DFT results

Formula  Space group  Case  Theory  Remark  Result
InSbSn2  I-42d, #122  (110) face, thickness t = 9.3 Å  DFT (r2SCAN)  -  surface energy σ 0.5 J m-2
Cd2MgSe6Zn3  Cm, #8  Cd-site Ga (Ga_{Cd}) (site 2 of 2), 1 in every 6 substituted  hybrid DFT (HSE06)  doubtful  ΔE_sub 1.3 eV
Au  Im-3m  Ni substituting for Au, 3.12% Ni  DFT (PBEsol)  -  density of states within about 0.4 eV of the Fermi energy 0.349 states/eV per atom
N5V2W3  Cm, #8  W-site Sb (Sb_{W}) (site 2 of 3), 1 in every 9 substituted  DFT-LDA  -  density of states within about 0.4 eV of the Fermi energy 0.277 states/eV per atom
Hf3N2Zr  C2/m, #12  neutral N vacancy defect (Vac_{N}) (next to 5 Hf and 1 Zr), 36-atom host supercell, chemical potentials taken from the elemental phases  rev-vdW-DF2  doubtful: it includes the strain energy of another functional's geometry  defect formation energy 4.3 eV
AgC2Na  P4/mmm, #123  -  PET-OMAD-S (machine-learned potential)  -  heat of formation 0.5 eV per atom
Cd2S2SeSn  P3m1, #156  neutral antisite S on the Sn sublattice (S_{Sn}), 24-atom host supercell, chemical potentials taken from the elemental phases  hybrid DFT (HSE06)  doubtful: it includes the strain energy of another functional's geometry  defect formation energy 1.8 eV
Be2Nd2O7Si  P-421m, #113  (100) face, thickness t = 3.7 Å  HISS  -  conduction band minimum below the vacuum level 1.5 eV
In3B2PAs4  Imm2  (010) surface, 7.6 Å film  rev-vdW-DF2  -  density of states within about 0.2 eV of the Fermi energy 0.172 states/eV per atom
Bi2O2S3Sr2  C2/m, #12  -  BLYP  -  electron effective mass 0.41 m_e
M'-type O4TaY  -  Ta-site Mn (Mn_{Ta}), 1 in every 4 substituted  DFT (r2SCAN)  -  total magnetic moment per cell 2 Bohr magnetons; maximum local spin moment 1.789 Bohr magnetons
InNi2Sc2  -  slab cut parallel to the (100) plane, roughly 7 angstroms thick, using the ordered phase's crystallographic axes, outermost nickel atoms replaced by copper  DFT (r2SCAN)  -  calculated E_g 0.0 eV
Al2GaNiRh2Ti3  Amm2, #38  Ti-site Nb (Nb_{Ti}) (site 1 of 2), doped with 16.7% niobium  r²SCAN+rVV10  -  density of states within about 0.4 eV of the Fermi energy 0.484 states/eV per atom
Fe3In2Ni3Pt8  Fmm2, #42  -  DFT-LDA  -  density of states within about 0.4 eV of the Fermi energy 0.879 states/eV per atom; spin polarization around the Fermi energy -33.52 %; maximum local spin moment 2.957 Bohr magnetons
SrMo6S8  R-3  P substituting for S (3-fold site), 1 in 16  DFT (PBEsol)  -  density of states within about 0.4 eV of the Fermi energy 0.556 states/eV per atom
Sc2Ag3  I4/mmm  neutral Sc vacancy, 25-atom cell  DFT-LDA  -  density of states within about 0.4 eV of the Fermi energy 0.717 states/eV per atom